First-principles data

crystal  symmetry  case  experimental value  method  calculated band-gap energy [eV]
Ag<sub>5</sub>S<sub>2</sub>Cl  C2/m  -  -  DFT (PBEsol)  0.76
Al<sub>2</sub>Ga<sub>2</sub>N<sub>2</sub>PAs  Pm  -  -  WC  0.00
C<sub>4</sub>N<sub>5</sub>Se<sub>3</sub>  P-1  (001) biaxial strain, ε = -1%  -  HSE03  0.00
B2 CoGa  Pm-3m  at 20 GPa  -  r²SCAN+SOC  0.00
Co<sub>4</sub>PdNi  P-6m2  -  -  HSEsol  0.00
ordered Cs<sub>0.5</sub>Rb<sub>0.5</sub>AgS<sub>0.5</sub>Se<sub>0.5</sub>  Amm2  -  -  HSEsol  2.54
Zn<sub>2</sub>AlNS<sub>2</sub>  Cmc2<sub>1</sub>  -  -  GW (G0W0 from r²SCAN)  3.90
TaPtS<sub>4</sub>  P2/m  -  -  vdW-DF-C09  0.00
ordered In<sub>0.75</sub>Al<sub>0.25</sub>As<sub>0.5</sub>Sb<sub>0.5</sub>  Pmm2  -  -  N12  0.00
WRu<sub>5</sub>Al<sub>4</sub>  P4/mmm  5 GPa  -  DFT-LDA  0.00
Ge<sub>3</sub>NO<sub>4</sub>F<sub>3</sub>  R3  -  -  HSE06 hybrid DFT  2.83
ordered GaTe<sub>0.5</sub>S<sub>0.5</sub>  R3m  -  -  GW (G0W0 from r²SCAN)  1.63
SrB<sub>2</sub>PbO<sub>6</sub>  R-3  (0001) biaxial strain, ε = +3%  -  r²SCANh  3.31
SrCaTeO5  Cm  -  -  PBE0  4.36
C<sub>8</sub>H<sub>20</sub>Cl<sub>4</sub>Se<sub>2</sub>Sn  P2<sub>1</sub>/c  0.5 GPa  -  DD-RSH-CAM  5.39
CdAg3  P63/mmc  +1.5% biaxial strain in the (0001) plane, other dimensions held  -  vdW-DF  0.00
Hf<sub>2</sub>Fe<sub>3</sub>Ni<sub>4</sub>  C2/m  -  -  optPBE-vdW  0.00
rock-salt SnTe  Fm-3m  +1% uniaxial strain along [111]  unstrained SnTe (NaCl type, Fm-3m): band gap 0.18 eV (300 K)  DFT (PBEsol)  0.00
CsH3Zn2S2O10  C2/m  -  -  r²SCANh  5.70
MgHfO<sub>3</sub>  R-3  -  -  r²SCANh  6.57
Y<sub>8</sub>Te<sub>3</sub>  R-3m  8 GPa  -  LDA (VWN)  0.00
Ba6Cu5O15  R32  -  -  DFT (PBEsol)  0.00
Na<sub>2</sub>ScBiSe<sub>2</sub>S<sub>2</sub>  P2/m  (001) biaxial strain, ε = +0.5%  -  LC-ωPBE  6.70
BaLaAgS3  Cmcm  -  -  HSE06 hybrid DFT  2.71
Ti<sub>5</sub>Ru<sub>6</sub>  Immm  (100) biaxial strain, ε = -2%  -  DFT (PBEsol)  0.00
Sr<sub>2</sub>HfNiO<sub>6</sub>  P4/mmm  (110) biaxial strain, ε = -1.5%  -  PBEsol+DMFT  0.00
BiIn<sub>2</sub>TiTe<sub>6</sub>  Cm  -  -  DFT-LDA  0.00
WRe<sub>4</sub>Al  F-43m  -  -  HSE06 hybrid DFT  0.00
Ir<sub>2</sub>NiSn  P4/mmm  -  -  DFT (PBEsol)  0.00
ordered GaTe<sub>0.5</sub>Se<sub>0.5</sub>  -  freestanding sheet  -  evGW0@r²SCAN  3.00
In<sub>4</sub>Ga<sub>2</sub>Te<sub>3</sub>Se<sub>3</sub>  P3m1  -  -  DFT-LDA  0.16
PbZrO<sub>3</sub>  Amm2  under +1.5% shear between [100] and [010]  -  HSE06 hybrid DFT  3.69